When monoclinic PdSO4 (palladous sulfate) (C2/c) is calculated with HSE06, the theoretical least direct gap is 3.16 eV. We ran r2SCAN+U on KCoFeF7 (Imma) and found that its theoretical least direct gap is 1.05 eV. When Lu2Hf5O13 (P1) is calculated with HSE06, the theoretical least direct gap is 6.24 eV, the density is 10.27 g/cm³ and the energy above competing phases is 23 meV/atom. We ran HSE06 on monoclinic Rb2Sn2BrF5 (Cm) and found that its theoretical least direct gap is 4.73 eV, its density is 3.58 g/cm³ and its energy above competing phases is 14 meV/atom. When orthorhombic CsKTeI4 (Pmmm) is calculated with HSE06, the theoretical least direct gap is 1.85 eV. We ran HSE06 on Na3LaI3Br3 (R3) and found that its theoretical least direct gap is 4.76 eV. We ran HSE06 on cubic Tl2IBr (Fm-3m) and found that its theoretical least direct gap is 2.39 eV. When orthorhombic Y2BiO3Br3 (Pmmn) is calculated with HSE06, the theoretical least direct gap is 4.65 eV. We ran r2SCANh on cubic Ra2YNbO6 (Fm-3m) and found that its theoretical least direct gap is 4.36 eV and its density is 7.84 g/cm³. When PbAuCl2F (Cmme) is calculated with HSE06, the theoretical least direct gap is 2.81 eV, the density is 6.33 g/cm³ and the energy above competing phases is 34 meV/atom. We ran HSE06 on orthorhombic CsCuUTe3 (Cmcm) and found that its theoretical least direct gap is 1.76 eV. We ran r²SCAN on orthorhombic Sr4MnO5 (Pmn21) and found that its theoretical least direct gap is 1.45 eV. We ran HSE06 on KH2AsO2 (Imm2) and found that its theoretical least direct gap is 5.06 eV, its density is 2.59 g/cm³ and its energy above competing phases is 342 meV/atom. We ran r²SCAN on Na3YbF6 (R-3) and found that its theoretical least direct gap is 1.24 eV. We ran HSE06 on Pd3S4Cl2 (C2/m) and found that its theoretical least direct gap is 1.34 eV. When triclinic Te8IBr (P1) is calculated with HSE06, the theoretical least direct gap is 1.15 eV. When tetragonal Ba3CrO5 (P4/mbm) is calculated with r2SCAN+U, the theoretical least direct gap is 0.88 eV. When trigonal Hg2MnF6 (P-31m) is calculated with r2SCAN+U, the theoretical least direct gap is 0.53 eV. We ran r2SCAN+rVV10 on KNaAu2O4 (P2/m) and found that its theoretical least direct gap is 1.98 eV. When tetragonal LiBaTaSe4 (I-4) is calculated with r2SCANh, the theoretical least direct gap is 2.41 eV and the density is 4.96 g/cm³. When rhombohedral HfZrO2S2 (R-3m) is calculated with HSE06, the theoretical least direct gap is 2.50 eV. When tetragonal MnMoO4 (manganese(II) molybdate) (I41/a) is calculated with r²SCAN, the theoretical least direct gap is 1.88 eV. We ran HSE06 on 1T-zirconium disulphide and found that its theoretical least direct gap is 2.45 eV. We ran HSE06 on monoclinic AgP4Br (P21) and found that its theoretical least direct gap is 1.29 eV. When TlTcCl4 (C2/m) is calculated with r²SCAN, the theoretical least direct gap is 0.57 eV. When Ca2BeF6 (C2) is calculated with HSE06, the theoretical least direct gap is 10.05 eV. We ran HSE06 on orthorhombic Ga5As3Te3 (Pmm2) and found that its theoretical least direct gap is 0.43 eV. We ran r²SCAN on orthorhombic CuAu(CN)2 (Immm) and found that its theoretical least direct gap is 1.29 eV. We ran r2SCAN+U on LiVO2 (Cm) (no spin) and found that its theoretical least direct gap is 1.40 eV. When rhombohedral KRhTe2 (R-3m) is calculated with HSE06, the theoretical least direct gap is 1.34 eV. When orthorhombic PbLu2O4 (Cmcm) is calculated with HSE06, the theoretical least direct gap is 3.59 eV. When rhombohedral B3As (R3) is calculated with HSE06, the theoretical least direct gap is 2.38 eV.